Calculated properties

| Formula | Case | Functional | Remark | Thermochemical threshold energy at 0 K [eV] |
|---|---|---|---|---|
| loss of I⁻ from ZrI3 on gas-phase electron attachment to leave neutral ZrI2 | - | r2SCAN-D4//ωB97X-D3(BJ) | not checked against measurements | 0.73 |
| gas-phase dissociative electron attachment e⁻ + PHMe2 → PHMe + CH3⁻ | - | B2GP-PLYP-D3(BJ)//ωB97X-D3(BJ) | not checked against measurements | 3.02 |
| gas-phase dissociative ionization e⁻ + Si(CH2SiMe3)(OMe)3 → Si(OMe)3⁺ + CH2SiMe3 + 2 e⁻ | - | B2GP-PLYP-D3(BJ)//ωB97X-D3(BJ) | not checked against measurements | 10.14 |
| gas-phase dissociative electron attachment e⁻ + MoCp(NH2) → MoCp⁻ + NH2 | - | CCSD(T)//ωB97X-D3(BJ) | not checked against measurements | 3.27 |
| NH2⁺ + Ta + 2e⁻ fragmentation channel of gas-phase Ta(NH2) under electron ionization | - | PBE0-D3(BJ)//ωB97X-D3(BJ) | not checked against measurements; an atom's spin-orbit lowering may be too small | 15.08 |
| reaction ICl3(g) + e⁻ → ICl2⁻(g) + Cl(g) | - | B2GP-PLYP-D3(BJ)//ωB97X-D3(BJ) | not checked against measurements | -2.93 |
| gas-phase ion-pair formation e⁻ + CuCp(OH) → Cu(OH)⁻ + Cp⁺ + e⁻ | - | r2SCAN-D4//ωB97X-D3(BJ) | not checked against measurements; the double hybrid and the other functionals disagree | 9.51 |
| the gas-phase dissociative ionization e⁻ + CH2(SiH3)2 → SiH3CH2SiH2⁺ (rearranged) + H + 2 e⁻ | parent molecule: 1,3-disilapropane | PBE0-D3(BJ)//ωB97X-D3(BJ) | not checked against measurements | 10.33 |
| the gas-phase dissociative electron attachment e⁻ + EtCHO → CH2CH2CHO + H⁻ | parent molecule: propanal | CCSD(T)//ωB97X-D3(BJ) | not checked against measurements | 3.59 |
| ion-pair production in the gas phase (e + WF2Cl3 → WF2Cl2⁺ + Cl⁻ + e) | - | B2GP-PLYP-D3(BJ)//ωB97X-D3(BJ) | not checked against measurements | 8.03 |
| the gas-phase dissociative electron attachment e⁻ + Se(NHMe)2 → Se(NHMe)⁻ + NHMe | - | CCSD(T)//ωB97X-D3(BJ) | not checked against measurements | 0.74 |
| process GaS(g) + e⁻ → Ga(g) + S⁺(g) + 2e⁻ | - | B2GP-PLYP-D3(BJ)//ωB97X-D3(BJ) | not checked against measurements | 13.83 |
| reaction MnI(g) + e⁻ → Mn⁺(g) + I⁻(g) + e⁻ | - | CCSD(T)//ωB97X-D3(BJ) | not checked against measurements | 6.61 |
| gas-phase dissociative electron attachment e⁻ + PhCF3 → C7H4F3 (SMILES FC(F)(F)c1[c]cccc1) + H⁻ | parent molecule: trifluoromethylbenzene | ωB97M-V//ωB97X-D3(BJ) | not checked against measurements | 4.13 |
| reaction MgClI(g) + e⁻ → MgI⁻(g) + Cl(g) | - | PBE0-D3(BJ)//ωB97X-D3(BJ) | not checked against measurements | 2.89 |
| the gas-phase dissociative electron attachment e⁻ + GaH2(SMe) → GaH(SMe) + H⁻ | - | PBE0-D3(BJ)//ωB97X-D3(BJ) | not checked against measurements | 2.64 |